Calculated properties

compound, space group, system, method, remark, result
"bare CoSi2(111), ending in a Si-Co-Si trilayer", -, "C atom (bonded to 3 H and Pt; 5.5 Å above the adsorbate-free surface's top heavy atom; one of 2 alike) of intact adsorbed Pt(MeCp)Me3, coverage 0.91 per nm²", RPBE ΔSCF on r²SCAN+rVV10 geometries, "not checked against measurements; a charge-transfer final state, so the main line may lie higher", "C 1s binding energy shift relative to C bonded to 3 H and Pt in gas-phase MeCpPtMe3, with the work function of the adsorbate-free surface added 0.15 eV"
amorphous gallium-zinc oxide (1:2 Ga:Zn), -, "Ga atom (bonded to 4 O at 1.82 to 1.89 Å), non-defective cell, melt-quench realization 1", HSE06 on r²SCAN geometries, such values missed their lab check; a learned potential made the glass, ⁷¹Ga quadrupolar coupling constant C_Q 21.6 MHz
polar orthorhombic (Pca21) Hf₀.₅Zr₀.₅O₂ with Y on 6.25% of the cation sites and compensating vacancies on 1.56% of the O sites, -, "(001) film, +1% biaxial strain, Hf₁₅Zr₁₅Y₂O₆₃ SQS cell, homogeneous polarization switching via the tetragonal phase", r²SCAN+rVV10, "the tetragonal structure is no minimum here, so the path may pass by others", V_TS per cation 34.35 Å³; calculated band gap (at the transition state) 4.15 eV
reaction SiF₂(NH₂)(NHSiH₃) + H₃PO₄ → SiH₃(NH₂) + SiF₂(NH₂)(OP(O)(OH)₂) in water, -, "in pure water, 1 M undissociated molecules, continuum solvation only", DLPNO-CCSD(T)/CBS//B3LYP-D4 plus ωB97M-V/SMD solvation, checked against only a few measurements, change in Gibbs energy on reaction at 25 °C -20.6 kJ/mol
"amorphous SiO2 with 4.1 OH per nm², carrying the product of O-H* + Ru(C6H6)(chd) → O-Ru(C6H6)(chd·H)*", -, "reaction Ru(C6H6)(chd·H)* + H2 → RuH(C6H6)(chd·H)* + H* (with that H on an atom that held the fragment, and then RuC12H16 leaves to the gas), lateral cell area 1.45 nm², under 10 Pa of gas", transition-state theory on optB88-vdW//r²SCAN+rVV10, not checked against measurements; a lower path may exist; one patch of a glass that a learned potential made; the precursor's own reaction is doubtful; the reference surface relaxed to a lower form; the slab has a lower form; with estimated vibrations, "Arrhenius activation energy of the surface reaction starting from the adsorbed state at 250 °C 0.80 eV; base-10 logarithm of the unimolecular rate constant from the adsorbed state in s⁻¹ at 250 °C 4.4; log10 k_r (reverse reaction, k_r in s⁻¹) at 250 °C 7.0; log10 of the reactive sticking probability at 250 °C -11.2"
RhO2, P42/mnm, -, optB88-vdW//rev-vdW-DF2, not checked against measurements; open d shells are described poorly without a U, "ΔG_f(200 °C) from Rh(s) and O₂(g, 1 bar), harmonic approximation -0.689 eV per atom; ΔG_f(300 °C) from Rh(s) and O₂(g, 1 bar), harmonic approximation -0.624 eV per atom; ΔG_f(400 °C) from Rh(s) and O₂(g, 1 bar), harmonic approximation -0.560 eV per atom"
α-Al₂O₃, -, "F_O-Hᵢ complex, charge -1, spin 1/2, about C1 symmetry, nucleus: F with 2 Al at 1.82 to 1.95 Å and 1 H at 2.00 Å, part of the defect, 2.87 Å from the atom with the most spin", PBEsol on HSE06 geometries, this charge is never the stable one; in a test radical the isotropic part was over 25% off the all-electron value, isotropic ¹⁹F hyperfine coupling constant 283 MHz; ¹⁹F axial hyperfine parameter (A∥ − a_iso)/2 78.2 MHz
Mo, "Im3̄m, #229", "tensile loading in the [100] direction, uniaxial stress state", RPBE, -, σ_true at 1% tensile strain 3.58 GPa; σ_true at 2.5% tensile strain 8.64 GPa; σ_true at 5% tensile strain 16.0 GPa; σ_true at 7.5% tensile strain 21.7 GPa; σ_true at 10% tensile strain 25.8 GPa; σ_true at 11.2% tensile strain 26.9 GPa
Co adatom on a free-standing 1H-WSe₂ monolayer containing a single top-layer Se vacancy, -, "adatom arriving from the upper side, at its relaxed position, 80-atom periodic layer", HSE06+rVV10 on r²SCAN+rVV10 geometries, -, HOMO energy relative to the vacuum level on the atom's side -5.31 eV; lowest unoccupied level relative to vacuum on the atom side -3.86 eV
gas-phase reaction Cr(CO)5(NCMe) → Cr(CO)5 + MeCN, -, NCMe: acetonitrile, r²SCAN-D4//PBE0-D3(BJ), this method missed its lab check, DH_298 (bond dissociation enthalpy) 133.3 kJ/mol
Si–N bond cleavage by F⁻ in the silicon nitride cluster model Si(NHSiH₃)(NH₂)₂-NHSiH₃ in aqueous solution, -, "3 added explicit waters, c(etchant) = 1 mol/L, along the associative path", ωB97M-V/C-PCM//B3LYP-D4, "this method missed its lab check; in ωB97M-V/SMD it lies below a neighboring minimum, so is no barrier from that side", "relative free energy of the second transition structure (H transfer) at 25 °C, with the sum of the isolated reactants set to zero 70.5 kJ/mol"
"Si-doped t-ZrO₂ (P42/nmc) with 6.25% cation substitution and 1.56% of O sites vacant, the vacancies left uncompensated", -, "zero pressure, one Zr₃₀Si₂O₆₃ SQS", PBEsol, the same calculation in r2SCAN+rVV10 missed its lab check, "average clamped static dielectric constant 42.1; lowest principal clamped static permittivity ε^S 24.7; middle eigenvalue of the static dielectric tensor at fixed strain 44.9; largest principal low-frequency dielectric constant, clamped (fixed strain) 56.6"